Simulation summary

Crystal	Space group	System	Functional	Work function [eV]	experimental value
CrB-type ScSi	Cmcm	(111) surface	r²SCAN	4.1	-
Mg2Ni2H5	P4/mmm, no. 123	(001) surface, treated as non-magnetic	r²SCAN	3.5	-
Ti10Sn3Sb3	P-62m, no. 189	(10-10) surface	r²SCAN	4.4	-
ZrIr	Cmcm, no. 63	(101) surface	r²SCAN	3.9	-
CsCl-type ScIr	-	(110) surface	r²SCAN	4.2	-
C14 TiMn2	-	(10-11) surface	r²SCAN	3.6	-
Th3Si2	P4/mbm	(100) surface	r²SCAN	2.9	-
Hf2GaN	P63/mmc, no. 194	(10-11) surface	r²SCAN	3.9	-
Zr5AgBi3	P63/mcm, no. 193	(0001) surface	r²SCAN	3.3	-
Pd5P	C2/m	(111) surface	r²SCAN	4.7	-
Ca3Bi2O	Pbam, no. 55	(110) surface	r²SCAN+rVV10	3.8	-
HfTiZnN	Cmcm	(150) surface	r²SCAN	3.5	-
CaLa2SnN	P4/mmm, no. 123	(101) surface	r²SCAN	2.4	-
C14 WBe2	P63/mmc	(11-20) surface	r²SCAN	4.9	-
C49 TiSi2	-	(151) surface	r²SCAN	4.4	TiSi2 (Fddd): work function 3.95 eV
V2RuB2	Cmmm, no. 65	(151) surface	r²SCAN	4.0	-
Nb8Mn	I4/mmm, no. 139	(301) surface	r²SCAN	4.5	-
Sr2ZnReO6	I4/m	(101) surface	r²SCAN	3.0	-
MgZr5N6	C2/m, no. 12	(131) surface	r²SCAN	2.1	-
PaZn3	P63/mmc, no. 194	(20-21) surface	r²SCAN	3.8	-
ZrTa2C3	Immm, no. 71	(010) surface	r²SCAN	3.3	-
CaIn2SnN4	I-42m, no. 121	(100) surface	r²SCAN	3.7	-
B2 TiOs	-	(210) surface	r²SCAN	4.1	-
ZrCuSiAs	P4/nmm, no. 129	(111) surface	r²SCAN	4.3	-